DFT results

r²SCAN+rVV10 gives the 180° DW on (10-10) in wurtzite-type CuBr (IDB*-type zigzag inversion domain boundary) a mean bond distance around Cu atoms in the domain interior of 2.432 Å, an avg. Cu bond length, DW region of 2.486 Å and a ⟨d(Cu)⟩, saddle point of wall motion of 2.493 Å.